oxygen vacancy near the SiO2/Si(111) interface (within a-SiO2, 1.0 Å beyond interface 2, first shell of 2 Si) was studied in HISS (remark: one site in one model; shallow levels aren't counted), where its thermodynamically stable charge state across the entire band gap of Si equals 0.00 e.

an O vacancy near the interface of HfO2/SiO2 on Si(001) (3.5 Å into the amorphous HfO2 from interface 2, the first interface of SiO2 with HfO2, at a site bonded to 3 Hf) was studied in TASK (remark: one site in one model; shallow levels aren't counted; the defect moves or rebonds away from this site; a lower structure may be missing), where its thermodynamically stable charge state across the entire band gap of Si equals 2 e.

A Si dangling bond (backed by three Si, a model of the Pb1 centre) with N in place of the Si near the interface of Si(001) surface covered with Si4O5N2 (1.1 Å deep in Si, measured from interface 2) was studied in DFT-HSE06 (remark: one site in one model; shallow levels aren't counted), where its thermodynamically stable charge state across the entire band gap of Si equals 0.00 e.

an N dangling bond (backed by two Si) with added H near the interface of Si3N4 on Si(001) (1.4 Å into the amorphous Si3N4 from interface 2) was studied in HISS (remark: one site in one model; shallow levels aren't counted; a lower structure may be missing), where its thermodynamically stable charge state across the entire band gap of Si equals 0.00 e.

Within DFT-HSE06, Si_db + F (site back-bonded to three Si) near the interface of a HfO2 film on a Si(001) substrate (0.6 Å below the upper HfO2/Si(001) interface (interface 1), in the Si) (remark: one site in one model; shallow levels aren't counted; a lower structure may be missing) is found to have a thermodynamically stable charge state across the entire band gap of Si of 0.00 e.